Within PBE0-D3(BJ)/SMD//B3LYP-D4, the aqueous reaction HF + [Si(OH)3(OAl(OH)3)]⁻ → Si(OH)4 + [AlF(OH)3]⁻ (undissociated molecules at 1 mol/L in pure water, no explicit solvent) (remark: checked against only a few measurements; the continuum hydrates HF too weakly; continuum solvation is poor at so high a charge) is found to have a Gibbs energy of reaction at 25 °C of -39.5 kJ/mol.

The reaction [C2H3O2]* + Mo(PhEt)2 → [C2H3O2]Mo(PhEt)* + PhEt (Mo(PhEt)2 = bis(ethylbenzene)molybdenum) at a full inhibitor layer of acetic acid (bound by AcOH + OH* → C2H3O2* + H2O; 3.4 per nm²) on amorphous SiO2 surface with an OH density of 4.1 nm⁻² (1.45 nm² cell, gas at 10 Pa) was studied in transition-state theory on r2SCAN+rVV10 (remark: not checked against measurements; from a constrained structure, not a true saddle; one patch of a glass that a learned potential made; the separated products may be too high; the slab has a lower form; with estimated vibrations), where its log10 of the net rate per site in s⁻¹, ignoring competing reactions (150 °C) equals -19.9, its log10 of the net rate per site in s⁻¹, ignoring competing reactions (250 °C) equals -16.4 and its log10 of the net rate per site in s⁻¹, ignoring competing reactions (350 °C) equals -14.1.

An As atom (bonded to 3 C) of gaseous triethylarsine (AsEt3) (isolated molecule) was studied in HSE06 ΔSCF on r2SCAN+rVV10 geometries (remark: its lab check passed, but lacked some of these elements), where its core-level As 3d5/2 binding-energy shift (relative to As bonded to 3 H in gaseous AsH3) equals -1.67 eV.

interstitial hydrogen close to the interface of a HfO2/SiO2 bilayer on (001)-oriented Si0.75Ge0.25 biaxially strained to the Si lattice constant (0.6 Å into the amorphous SiO2 from interface 4, the lower (001) face of Si0.75Ge0.25 against SiO2, bonded to 2 Si at charge +1, bonded to 1 Si at charge -1, Fermi level at the VBM of Si0.75Ge0.25, against H2 molecules) was studied in HISS (remark: one site in one model; a lower state of another sort isn't counted; not checked against measurements), where its formation energy (charge 0) equals 1.10 eV.

An ordered monolayer of the carboxylic acid C5H10O2 (R-COOH → RCOO* + H*, R = butyl, H* on a surface anion) on anatase-type TiO2 with a clean exposed (101) plane was studied in r2SCAN+rVV10 on rev-vdW-DF2 geometries (remark: not checked against measurements; a small difference, which magnifies errors; at one density or more, protons moved, so the layer isn't quite the equation's product), where its reaction energy per added molecule (on going from 3.45 to 5.17 per nm², negative if favourable) equals -1.4 eV.

Within r2SCAN, the indium–vacancy pair moving on the ruthenium sublattice in ruthenium metal (path: the lowest for long-range travel) (remark: a rival form or path lies close; the same calculation in PBEsol missed its lab check) is found to have a lowest principal value of the saddle's elastic dipole less the ground state's orientation average (positive if it expands the crystal) of 0.5 eV, a middle principal value of the saddle's elastic dipole less the ground state's orientation average (positive if it expands the crystal) of 1.9 eV and a highest principal value of the saddle's elastic dipole less the ground state's orientation average (positive if it expands the crystal) of 15.1 eV.

Within DD-r2SCAN, Na_Al in sapphire (aluminum oxide) (in its lowest form at each charge) (remark: not checked against measurements) is found to have a lowest principal value of the elastic dipole (positive if it expands the crystal) (charge -2, Fermi level at the valence band top) of 3.6 eV, a middle principal value of the elastic dipole (positive if it expands the crystal) (charge -2, Fermi level at the valence band top) of 23.5 eV and a highest principal value of the elastic dipole (positive if it expands the crystal) (charge -2, Fermi level at the valence band top) of 23.5 eV.

HCl adsorbed on the clean Ti(0001) surface (coverage 0.84 per nm², reacted: split into Cl (on Ti) and H (on Ti), 1 Cl-H bond opened) was studied in rev-vdW-DF2 (remark: the same calculation in r2SCAN+rVV10 missed its lab check; the program warned about an electronic state), where its reactive adsorption energy from the gas (negative if exothermic) equals -4.01 eV.

Cu substituting for one Zr atom at a depth of 4.6 Å in Si-terminated ZrSi2(021) (axes c < a < b, Cu relaxes off the site) was studied in rev-vdW-DF2 (remark: this method missed its lab check on pure metals), where its substitution energy (Cu taken from solid Cu, Zr returned to solid Zr) equals 3.88 eV.

Within HSE06 on r2SCAN+rVV10 geometries, layered hexagonal (held flat) Ga0.75Sc0.25N with In on 4.17% of the cation sites (stress-free, one quasi-random Ga34Sc12In2N48 cell) (remark: not checked against measurements) is found to have a highest filled level relative to the wurtzite phase's (aligned at the anions) of 0.76 eV and a lowest empty level relative to the wurtzite phase's (aligned at the anions) of -0.01 eV.

Cd_In defect in a free-standing InSe monolayer was studied in rev-vdW-DF2 (remark: a lower bound, as the guest's own compounds aren't counted; not checked against measurements), where its formation energy when neutral (In-rich, with Cd from hcp Cd) equals 0.89 eV and its formation energy when neutral (Se-rich, with Cd from hcp Cd) equals 0.00 eV.

Within scalar-relativistic PBE0, a pair of neutral F and Se atoms in vacuum (lowest electronic state found, relative to the separate atoms) (remark: not checked against measurements) is found to have an interaction energy (0.15 Å apart) of 10194.2 eV, an interaction energy (0.2 Å apart) of 5876.2 eV, an interaction energy (0.25 Å apart) of 3774.8 eV, an interaction energy (0.3 Å apart) of 2489.1 eV, an interaction energy (0.35 Å apart) of 1687.8 eV and an interaction energy (0.4 Å apart) of 1179.5 eV.

Within r2SCAN on HSE06 geometries, the As_Si–v_C center in 4H-silicon carbide (4H polytype, charge 0, spin 1/2, on the hexagonal site of Si and the quasi-cubic site of C, about Cs symmetry, nucleus: Si with 3 C at 1.88 Å, with the most spin) (remark: the isotropic part lacks core polarization) is found to have an isotropic ²⁹Si hyperfine coupling a of -455 MHz and an axial ²⁹Si hyperfine coupling b (A∥ = a + 2b) of -50.1 MHz.

Within RPBE//r2SCAN+rVV10, the removal of one surface atom as GeCl(g) on 2×1-reconstructed Si0.5Ge0.5(100) surface, one H per dimer atom, after 4.9 H per square nanometre are replaced by Cl (1.23 nm² cell) (remark: not checked against measurements; an upper bound; one random arrangement of the alloy) is found to have a removal energy (at the easiest site found, with any ligands taken from the surface) of 3.77 eV.

Within PBEsol, one adsorbed Ir atom at an A-type step (square microfacet) of Ir(111) with an alternating Ir–Co step edge (remark: the adatom is metastable, as it's lower once it enters or rearranges the surface; the added element's arrangement is assumed) is found to have an energy at the step's foot relative to the terrace of -1.478 eV.

oxygen interstitial (O_i) in low-density amorphous InGaZnO4, density 4.75 g/cc (at a site where it rests at charge 0 as a peroxide ion, with O bonded to Ga at 1.91 Å, Zn at 2.03 Å, and O bonded to Ga at 1.89 Å, Zn at 2.20 Å) was studied in HISS (remark: a learned potential made the glass; not checked against measurements, and a related check on crystals missed; a single hole may be bound too weakly; one site in one model; a lower form of another sort isn't counted), where its transition level below conduction band (0/-1) equals 0.69 eV, its transition level below conduction band (-1/-2) equals 1.93 eV, its transition level above valence band (0/-1) equals 2.92 eV and its transition level above valence band (-1/-2) equals 1.68 eV.

vacancy-compensated Mg-doped Pca2₁ Hf0.5Zr0.5O2, Mg on 3.12% of cation sites and vacancies on 1.56% of O sites ((001) film at 0% biaxial strain, one quasi-random Zr16Hf15MgO63 cell, uniform polarization reversal through the tetragonal structure) was studied in r2SCAN+rVV10 (remark: this method missed its lab check; real films switch at far lower fields), where its intrinsic coercive field from the path's steepest slope (forward) equals 11.3 MV/cm and its intrinsic coercive field from the path's steepest slope (backward) equals 10.6 MV/cm.

Within HSE06 (partly with r2SCAN force constants) + T-matrix and Boltzmann transport, B on Mg's site in MgO (Fm-3m) (charge +1, B relaxed off the site, no free-carrier scattering, 1e20 defects/cm³) (remark: the same calculation in r2SCAN missed its lab check on dopants that give free carriers; the defect's scattering is probably a little low) is found to have a lattice thermal conductivity at 300 K (with only the defect's force-constant change) of 40.4 W/(m K).

the Pt(111)/Pca2_1-Hf0.5Zr0.5O2(111)/Pt(111) junction in short circuit (6 cation planes thick, ordered alloy, fcc Pt strained to fit the film, abrupt single-domain model, polarization counted from cubic fluorite, polarized from bottom to top, with one O vacancy just above cation plane 1 from the bottom (by its place in the cubic fluorite), on a site that is fourfold in the bulk, one per 45 Å², neutral cell) was studied in LDA on r2SCAN+rVV10 geometries (remark: not checked against measurements; an electrode reconstructed), where its vacancy formation energy (relative to O2 at 0 K, uncorrected) equals 3.90 eV.

Within r2SCAN+rVV10//rev-vdW-DF2, the surface reaction SiH2I* → SiH2* + I* on the Si-terminated PtSi(011) surface (axes b < a < c) (remark: not checked against measurements) is found to have a reaction energy (each species adsorbed separately) of -0.45 eV.

A Zn atom (neighbours O at 1.90, 1.96, 2.01 and 2.10 Å; nearest metal Ga at 2.95 Å; 2.63 Å from the defect) at interstitial H (charge +1; as a hydroxyl; nearest metals Zn at 2.4 Å, Zn at 2.6 Å, Zn at 2.6 Å, Zn at 3.0 Å and Ga at 3.0 Å) in amorphous Ga-Zn oxide (Ga:Zn = 1:5) was studied in LAK on r2SCAN geometries (remark: such values missed their lab check; a learned potential made the glass), where its quadrupole coupling C_Q of ⁶⁷Zn equals 21.9 MHz and its field-gradient asymmetry η equals 0.84.

Within PBE0-D3(BJ)/SMD//B3LYP-D4 with no outer waters, the aqueous conversion of [MoO2F(OH)(H2O)2] (distorted octahedral, singlet) to [MoO2F(OH)(H2O)] (trigonal bipyramidal, singlet) (balanced by liquid water) (remark: not checked against measurements) is found to have a standard Gibbs energy change at 25 °C of 3.5 kJ/mol.

CrB-type scandium monosilicide (No. 63) was studied in PBEsol (remark: not checked against measurements), where its squared Drude plasma energy (along a) equals 5.51 eV², its squared Drude plasma energy (along b) equals 8.39 eV² and its squared Drude plasma energy (along c) equals 32.7 eV².

Within transition-state theory on r2SCAN+rVV10, the reaction O-H* + O-Sn(NMe2)3* → (O)2Sn(NMe2)2* + HNMe2 (later ligand exchange; following O-H* + Sn(NMe2)4 → O-Sn(NMe2)3* + HNMe2; the grafted Sn is bonded to one O and one OH of the surface) on hydroxylated wurtzite ZnO(0001), with 5.6 bridging OH per nm² (1.08 nm² cell) (remark: this method missed its lab check on barriers; the polar slab has an unscreened field; the products lie above the transition state) is found to have a log10 of the rate constant of crossing the barrier in s⁻¹ (100 °C) of 6.5, a log10 of the rate constant of crossing the barrier in s⁻¹ (200 °C) of 7.9, a log10 of the rate constant of crossing the barrier in s⁻¹ (300 °C) of 8.8 and a log10 of the rate constant of crossing the barrier in s⁻¹ (400 °C) of 9.4.